First-principles data

tetragonal copper cadmium germanium selenide, Cd-site Mn, 1/4 substitution / LDA / net μ_spin per cell 4.925 μB / maximum site-projected spin moment 4.080 μB
KHClI in Pm, neutral H-site vacancy, 32-atom supercell / PBEsol / net μ_spin per cell 1 μB / maximum site-projected spin moment 0.387 μB
Bi4Mg2SrBa in I4mm, Bi-site Pb (site 2 of 3), 1/20 substitution / HISS (remark: doubtful) / net μ_spin per cell 0.500 μB / maximum site-projected spin moment 0.045 μB
Ca2Mn2O2SSe in P1, Cu substituting for Mn (9-fold site), 1 in 8 / r2SCAN / net μ_spin per cell 4 μB / maximum site-projected spin moment 3.938 μB